Simulation summary

crystal	space group	case	theory	cell volume per atom [A^3/atom]
Mo4WAl	C2/m	+2% biaxial strain in the (001) plane	r2SCAN meta-GGA	16
Nb₂Au₄Cd₃	P-3m1	-	HSE06 hybrid DFT	18